{"formula": "SiH2I adsorbed on Ni-terminated δ-Ni2Si(100) (axes b < a < c) precovered with 5.7 CO per nm²", "case": "1.05 nm² cell", "xc": "rev-vdW-DF2", "remark": "the layer rearranges into a higher form than its reference, and a lower one may exist", "shortest Si–Ni bond length between adsorbate and surface [Å]": 2.27, "shortest I–Ni bond length between adsorbate and surface [Å]": 2.53, "silicon–hydrogen bond length in the adsorbate [Å]": 1.49, "silicon–iodine bond length in the adsorbate [Å]": 2.67}
{"formula": "SiCH3 on the CH3-modified NiSi2(111) slab (silicon termination, initial CH3 surface density 5.2 per nm²)", "case": "1.15 nm² cell", "xc": "rev-vdW-DF2", "shortest Si–Ni bond length between adsorbate and surface [Å]": 2.32, "shortest adsorbate-surface Si-Si bond length [Å]": 2.37, "carbon–hydrogen bond length in the adsorbate [Å]": 1.10, "carbon–silicon bond length in the adsorbate [Å]": 1.90}